formula & space group & case & theory & remark & result \\
\hline
Ag2I3 & R-3c & - & PBE+SOC & doubtful: it includes the strain energy of another functional's geometry & energy of formation -0.33 eV/atom \\
Co2MoVP4 & P-6m2 & +3% uniaxial strain along [0001] & MACE-MPA-0 (machine-learned potential) & - & energy relative to the unstrained cell 8.973 meV/atom; uniaxial stress, positive in tension 7.463 GPa \\
hexagonal Cs2HfPCl & P-6m2 & - & PET-OMat-S (machine-learned potential) & - & volume 39.9 Å³/atom \\
YLuO3 & P3m1 & -3% biaxial strain in the (0001) plane & SCAN & - & mean electron mass 0.59 m_e \\